Calculated properties

scandium oxide Sc$_6$O in No. 162, under biaxial strain of -3.6% in the (0001) plane by HSE06 → computed electronic band gap 0.00 eV
vanadium nickel selenide VNi$_3$Se$_4$ in No. 111, under biaxial strain of -1% in the (001) plane by r2SCAN → computed electronic band gap 0.00 eV
intermetallic PtCu$_5$Al$_4$ in No. 156 by WC → computed electronic band gap 0.00 eV
strontium magnesium selenide Sr$_4$MgSe$_5$ in No. 139 by OFR2 → computed electronic band gap 2.21 eV
In5Ga2PSb6 in R3m, +2% biaxial strain in the (0001) plane, other dimensions held by HSE06 → computed electronic band gap 0.00 eV
ruthenium palladium nickel boride RuPdNi$_2$B$_2$ in No. 42, under biaxial strain of -2.4% in the (010) plane by HSE06 → computed electronic band gap 0.00 eV
K$_3$TeO$_3$F$_3$ in No. 146, under biaxial strain of +3% in the (0001) plane by MS2 → computed electronic band gap 3.32 eV
intermetallic CrPt$_3$ in No. 139 by r2SCAN → computed electronic band gap 0.00 eV
calcium ruthenium bismuth oxide Ca$_2$RuBiO$_6$ in No. 12 by LAK → computed electronic band gap 0.56 eV
yttrium scandium indium nitride YScInN$_3$ in No. 44, under uniaxial strain of -1.5% in the [001] direction by PBEsol → computed electronic band gap 1.12 eV
yttrium manganese iron silicide YMnFeSi$_2$ in No. 22 by LDA → computed electronic band gap 0.00 eV
W$_2$CrSe$_4$Te$_2$ in No. 156, at 8 gigapascals by GW (G0W0@r2SCAN) → computed electronic band gap 0.68 eV
ZrNb in Pmm2 by PBEsol → computed electronic band gap 0.00 eV
intermetallic V$_6$Ru$_7$ in No. 166, under uniaxial strain of -0.75% in the [0001] direction by PBEsol → computed electronic band gap 0.00 eV
MgSnO2 in Imma, on the lattice of CdSnO2 by HSE06+D3 → computed electronic band gap 2.57 eV
C$_4$H$_{12}$Br$_4$FeP in No. 216, under biaxial strain of +2% in the (001) plane by HSE06+D3 → computed electronic band gap 3.23 eV
scandium gallium bromide ScGaBr$_6$ in No. 225, same cell size and shape as YGaBr$_6$ by mTASK → computed electronic band gap 1.41 eV
Bi2CN2O2 in P-3m1, -2.4% biaxial strain in the (10-10) plane by HSE06 → computed electronic band gap 2.76 eV
HRhS2 in Pmn21 by revPBE0 → computed electronic band gap 2.07 eV
intermetallic HfPd$_8$ in No. 139, under uniaxial strain of +2% in the [001] direction by HSE06 → computed electronic band gap 0.00 eV
potassium calcium mercury antimonide KCaHgSb in No. 215 by TASK → computed electronic band gap 1.92 eV
intermetallic Hf$_2$CrIr in No. 123 by HSE06 → computed electronic band gap 0.00 eV
Na$_2$HgSnS$_2$Te$_2$ in No. 42 by LDA → computed electronic band gap 0.00 eV
AuGe$_4$GaSb$_4$ in No. 3, at 3 gigapascals by optB88-vdW → computed electronic band gap 0.00 eV